DFT (r2SCAN) gives a Bi(C) center in zinc blende SiC a net atomic charge of Bi from Bader analysis, defect charge state +2 of -1.12 e and a net atomic charge of Bi from Bader analysis, defect charge state +1 of -1.50 e.
rev-vdW-DF2//r2SCAN+rVV10 predicts that the reaction O-[C4H12NSi]* + MoOCl4 → O-MoOCl3* + [C4H12NSi]Cl at a full inhibitor layer of bis(dimethylamino)dimethylsilane (bound by SiMe2(NMe2)2 + H* → SiC4H12N* + C2H7N; 1.8 per nm²), less one molecule per cell, on amorphous Al2O3 with 7.2 OH per nm² (1.11 nm² cell) (remark: not checked against measurements; an unconfirmed saddle; one patch of a glass that a learned potential made; other bonds change too; the slab has a lower form) has a ΔE_TS (vs. separated reactants) of -0.54 eV and a reaction barrier from the adsorbed state of 0.22 eV.
r2SCAN + a Boltzmann size-effect model predicts that YPd (Cmcm) (averaged over orientations, single crystal with fully diffuse surfaces) (remark: not checked against measurements; its bulk resistivity comes from a calculation that missed its lab check) has a ρ(295 K) of a square wire, w = h = 5 nm of 48.7 uOhm cm, a ρ(295 K) of a square wire, w = h = 10 nm of 32.8 uOhm cm, a ρ(295 K) of a square wire, w = h = 20 nm of 24.8 uOhm cm and a ρ(295 K) of a square wire, w = h = 50 nm of 20.3 uOhm cm.
transition-state theory on ωB97M(2)//ωB97M-V gives the gas-phase reaction Zr(nPr)4 → ZrH(nPr)3 + propene (remark: not checked against measurements; the saddle lies below the separated products) a decadic logarithm of k∞ in s⁻¹ at a temperature of 200 °C of 1.6, a decadic logarithm of k∞ in s⁻¹ at a temperature of 300 °C of 3.5 and a decadic logarithm of k∞ in s⁻¹ at a temperature of 400 °C of 4.9.
B3LYP-D4/C-PCM with no outer waters gives a molecule of C₃H₇NO₂ in an aqueous environment (singlet, protonated at amine N; ligand, in any protonation state: L-alaninate) a harmonic wavenumber of the highest-frequency mode of 3505 cm^-1.
vdW-DF2 gives H₂S on clean ZrN(100) (coverage 0.73 per nm², intact) (remark: the same calculation in r2SCAN+rVV10 missed its lab check; the program warned about an electronic state; at best metastable, as a reacted form is lower in r2SCAN+rVV10) an E_slab+ads − E_slab − E_ads,free of -0.55 eV.
r2SCAN+rVV10 gives NH2 adsorbed on amorphous SiO2 with 2.1 OSiMe3 and 2.1 OH per nm² (coverage 0.69 per nm², reacted: its N on 1 Si, CH3 came loose from the slab, and in the surface 1 Si-C bond opened) (remark: not checked against measurements; one small patch, and a learned potential made the glass; the surface is metastable, as it has a lower form; other products may be lower) an energy of reactive adsorption from the gas phase, negative for exothermic adsorption of -1.01 eV.
detailed balance with unit sticking on RPBE//rev-vdW-DF2 predicts that Mo(110) with adsorbed CH₂CO (remark: the same calculation in rev-vdW-DF2 missed its lab check on binding energies) has a log10 k_des(200 °C) in s⁻¹ of -1.2, a log10 k_des(300 °C) in s⁻¹ of 2.1 and a log10 k_des(400 °C) in s⁻¹ of 4.4.
LAK on r2SCAN geometries gives an O atom (bonded to 4 In at 2.11 to 2.26 Å) in amorphous In-Zn mixed oxide with a molar In-to-Zn ratio of 5:1 (defect-free, quenched sample 2) (remark: such values missed their lab check; a learned potential made the glass; the sign means little, as η is near 1) a ¹⁷O quadrupolar coupling constant C_Q of -2.16 MHz.
r2SCAN ΔSCF on r2SCAN+rVV10 geometries gives a surface Ga atom (bonded to 4 O, and to N of the adsorbate; 1.7 Å below the adsorbate-free surface's top heavy atom) beside intact adsorbed HfCp(NMe2)3 on pristine surface of amorphous InGaZnO₄ (coverage 0.86 per nm²) (remark: its lab check passed, but had no case like this; one small patch, and a learned potential made the glass) a XPS chemical shift of Ga 2p3/2 from the substrate component of -0.19 eV, an initial-state term of ΔE_B(Ga 2p3/2) relative to the substrate line of -0.22 eV and a Ga 2p3/2 XPS shift due to final-state effects, measured from the substrate's own peak of 0.03 eV.
PBEsol on r2SCAN geometries predicts that Auᵢ diffusion in Ti₂N (P4₂/mnm) (remark: not checked against measurements) has an activation energy for migration in the [001] direction of 0.59 eV, a migration energy for three-dimensional diffusion of 2.29 eV and a transition-state solution energy of Au, highest saddle, vs. elemental bulk Au of 5.37 eV.
PBE0-D3(BJ) on r2SCAN+rVV10 geometries predicts that the reaction Si-C + H2O → Si-OH + H-C of one molecule with one Si-C bond in amorphous SiOCN with 11% H (modelled as Si40O40N18C10H14) (mean over 3 typical bonds) (remark: barely checked against measurements; the glass is a bond-switching model; probably about 0.2 eV too low, to judge by coupled cluster on molecules) has a reaction barrier measured from the free molecule and the empty glass of 1.70 eV and a reaction barrier measured from the molecule's most stable state beside the bond of 2.17 eV.
PBEsol + non-self-consistent spin-orbit coupling on rescaled r2SCAN geometries predicts that a free-standing 1.21 nm diameter [2-1-10] nanowire of Ru (P63/mmc) (23 atoms per repeat) (remark: functionals differ widely on its moments; its moments gain little, and may vanish with more k-points) has a density of states at the Fermi level of 1.22 states/(eV atom).
HSE06 on r2SCAN geometries gives Si (Fd3̄m) (in tension along [110], other stresses relaxed) (remark: the same calculation in r2SCAN missed its lab check; a rough estimate, from a coarse k-mesh) an ideal tensile strength estimated at the r2SCAN peak strain of 21.5 GPa.
BEEF-vdW on rev-vdW-DF2 geometries gives an ordered monolayer of the phosphonic acid C11H26NO3P (R-PO(OH)2 → RPO3H* + H*, R = 11-aminoundecyl, H* on a surface anion) on bare m-HfO₂(1̄11) surface (remark: not checked against measurements; a small difference, which magnifies errors; at one density or more, a proton has passed between the heads, so the equation gives their average form; at one density or more, protons moved, so the layer isn't quite the equation's product) a ΔE per added molecule (2.29 → 4.58 molecules/nm², ΔE < 0 favorable) of -1.5 eV.
B2GP-PLYP-D3(BJ)//ωB97X-D3(BJ) predicts that the gas-phase dissociative electron attachment e⁻ + SnH3(OSiMe3) → SnH2(OSiMe3) + H⁻ (remark: not checked against measurements) has a thermodynamic energy threshold E_thr at 0 K of 2.56 eV.
binary-encounter-Bethe (BEB) theory on Hartree-Fock orbitals with an ωB97M-V threshold gives gaseous OMCTS (name: octamethylcyclotetrasiloxane) a total electron ionization (EI) cross-section maximum of 38.4 Å².
r2SCAN-D4//ωB97X-D3(BJ) predicts that the gas-phase dissociative ionization e⁻ + AlH(NEtMe) → Al(NEtMe) + H⁺ + 2 e⁻ (remark: not checked against measurements) has a thermodynamic energy threshold E_thr at 0 K of 15.60 eV.
DD-PBE0 on HSE06 geometries gives a Vac(Zr) center in zircon (ZrSiO₄) (charge +1, spin 1/2, about C1 symmetry, nucleus: Zr with 8 O at 2.00 to 2.38 Å, 2.38 Å from the atom with the most spin) (remark: the state is in doubt; the sign means little, as η is near 1) a C_Q(⁹¹Zr) of -42.8 MHz.
PBE0-D3(BJ)/SMD//B3LYP-D4 with no outer waters gives the aqueous conversion of [ZrF(OH)4(H2O)]⁻ (distorted octahedral, singlet) to [ZrF(OH)4]⁻ (trigonal bipyramidal, singlet) (balanced by liquid water) (remark: not checked against measurements) a ΔG° at 25 °C of 1.8 kJ mol⁻¹.
DFT-LDA predicts that wz-AlN:Li,V with 4.17% Li and 4.17% V as percentages of all cation sites (stress-free, one quasi-random Al44Li2V2N48 cell, single domain) (remark: not checked against measurements) has a piezoelectric stress constant e33 of 1.79 C/m2, a piezoelectric stress constant e31 of -0.65 C/m2, a piezoelectric stress constant e15 of -0.31 C/m2 and an e31,f of -1.27 C/m2.
B3LYP-D4/C-PCM with no outer waters predicts that [Fe(C₅H₅N)(H₂O)₅]³⁺ in aqueous solution (octahedral, sextet, ligand bound by 1 ring N; ligand, in any protonation state: pyridine) has a Fe–N(ring) bond length of 2.079 Å, a shortest Fe–O_w bond distance of 2.044 Å and a max. iron–water bond length r(Fe–O_w) of 2.077 Å.
transition-state theory on rev-vdW-DF2//r2SCAN+rVV10 gives benzenethiol adsorbed on clean W(110) (1.13 nm² cell, gas at 10 Pa) (remark: this method missed its lab check on desorption) a log10 of the equilibrium site occupancy (fraction of sites) by the intact molecule at 250 °C, neglecting reactions of 0.0.
rev-vdW-DF2 gives MoCl5 adsorbed on Si-terminated hexagonal MoSi2(10-11) (remark: this method missed its lab check on binding energies; the surface itself rearranges) a Gibbs adsorption energy within the harmonic approximation at 200 °C and 10 Pa of -1.54 eV, a Gibbs adsorption energy within the harmonic approximation at 300 °C and 10 Pa of -1.24 eV and a Gibbs adsorption energy within the harmonic approximation at 400 °C and 10 Pa of -0.94 eV.
TASK on r2SCAN geometries predicts that SiGe (F-43m) with In on 0.926% of the Ge sites (2.2×10²⁰ cm⁻³) (ordered alloy, periodic array of neutral dopants, at the undoped r2SCAN lattice, no spin-orbit coupling) (remark: not checked against measurements) has a rigid-band E_V − E_F of the undoped host at the same hole density of 0.153 eV and a rigid-band density of states at the Fermi level of the undoped host at the same hole concentration of 2.2e+21 per eV per cm³.
ωB97M-V//ωB97X-D3(BJ) predicts that gaseous AsMe2(SMe) (name: (methanethiolato)dimethylarsine) (remark: not checked against measurements; the ion is at best metastable) has an EA (adiabatic) of -0.21 eV and an anion vertical detachment energy of 1.05 eV.
r2SCAN+rVV10//rev-vdW-DF2 gives the reaction Nb(CH3O)5* + H* → Nb(CH3O)4* + CH3OH* on Si-terminated NbSi2(10-12) (remark: this method puts whole depositions too far uphill) a reaction energy with each species adsorbed separately of 0.89 eV.
RPBE gives Al self-diffusion along the Σ3 (112)[1-10] symmetric tilt grain boundary in fcc Al (remark: the same calculation in r2SCAN missed its lab check) a formation energy of an Al vacancy, E_f^vac of 0.51 eV and a self-interstitial formation energy E_f^SIA of Al of 0.75 eV.
r2SCAN+rVV10 gives P21/c-phase HfO₂ with 6.25% of cation sites La, 3.12% of cation sites Ce and 1.56% of O sites vacant to compensate charge (stress-free, one quasi-random Hf29La2CeO63 cell) an average transverse effective charge Z*_T of La of 4.28 e, an average transverse effective charge Z*_T of Hf of 5.14 e, an average transverse effective charge Z*_T of Ce of 5.41 e and an average transverse effective charge Z*_T of O of -2.59 e.
ωB97M-V//ωB97X-D3(BJ) gives the gas-phase reaction HF + Si(NH2)4 → NH3 + SiF(NH2)3 (second reactant: a molecular model of an amino group; surface modeled: silicon nitride) an Eckart transmission coefficient for the highest-energy transition state at 100 °C of 1.1, an Eckart transmission coefficient for the highest-energy transition state at 200 °C of 1, an Eckart transmission coefficient for the highest-energy transition state at 300 °C of 1 and an Eckart transmission coefficient for the highest-energy transition state at 400 °C of 1.
r2SCAN+rVV10 gives single Nb adatom on a free-standing h-BN monolayer containing a single B vacancy (where it lands) an electrons lost by Nb according to Bader charge analysis of 1.57 e, a Nb magnetic moment (Hirshfeld) of 1.75 Bohr magnetons, a net spin moment of 2 Bohr magnetons and a nearest-neighbour Nb–N distance of 1.96 Å.
r2SCAN+rVV10//rev-vdW-DF2 predicts that Cu(111) with adsorbed CCCHCCHO (remark: the same calculation in rev-vdW-DF2 missed its lab check) has a formation energy E_f with respect to gaseous CH₄, H₂O and H₂ of 9.09 eV.